Computed values

| Formula | System | Theory | Remark | Reaction energy per molecule, averaged over the layer [eV] | ΔEr of re-attaching the weakest-held molecule [eV] |
|---|---|---|---|---|---|
| clean (111) surface of platinum | full inhibitor layer of bis(dimethylamino)dimethylsilane (bound by SiMe2(NMe2)2 → SiC6H17N2* + ½ H2), 1.67 nm² cell, 1.2 molecules per nm² | rev-vdW-DF2//r2SCAN+rVV10 | r2SCAN+rVV10 missed its lab check on layers' densities and losses; another form might fill its gaps | -1.35 | -0.97 |
| amorphous Si3N4 with 4.3 NH2 and 4.3 NH per nm² | full inhibitor layer of butanethiol (bound by BuSH + NH2* → C4H9S* + NH3), 1.16 nm² cell, 2.6 molecules per nm² | HSE06-D3(BJ)//r2SCAN+rVV10 | r2SCAN+rVV10 missed its lab check on layers' densities and losses; one patch of a glass that a learned potential made; the slab has a lower form; this layer may not form | -0.54 | -0.56 |